First-principles data

compound & case & method & remark & result \\
\hline
Zr at the Σ13 symmetric tilt grain boundary of bcc Mo with boundary plane (510) and tilt axis [001] & solute swapped for a Mo atom 2.2 Å from the plane of the boundary, one per 0.76 nm² of boundary area & r²SCAN & this method missed its lab check & energy change on moving the solute from a substitutional site in bulk Mo to the segregation site -0.27 eV \\
interfacial Ge at coincident Mo(110)/3C-SiC(111) (Si-terminated) & substitution at the most open Mo site, coverage one solute per 0.84 nm², 6 and 5 surface cells matched, relative rotation 19.5°, SiC strained 2.3% and 0.2% & r²SCAN & not checked against measurements; an idealized interface, with no sites tried inside the SiC & energy change on moving the solute from a substitutional site in bulk Mo to the segregation site 0.29 eV \\
Bi at the coincidence interface of Mo(110) with Ti-terminated TiN(111) & substituting on the most compressed Mo site, one solute atom per 0.98 nm², matched at 14:13 surface cells, rotated by 0.8°, TiN strained by 0.2% and -2.7% & r²SCAN & not checked against measurements; an idealized interface, with no sites tried inside the TiN & energy change on moving the solute from a substitutional site in bulk Mo to the segregation site 0.04 eV \\
Cu at the coincidence-site interface formed by joining Mo(110) to Ti(0001) & solute coverage 1 atom per 1.05 nm², 15:14 coincidence cell, 0.4° rotation, Ti strained 1.4% and -0.6% & r²SCAN & not checked against measurements; an idealized interface, with no sites tried inside the Ti; the partner has distorted; may depend strongly on the coverage & impurity segregation energy from substitutional solution in bulk molybdenum, energetically most favourable site (negative if bound) -1.48 eV \\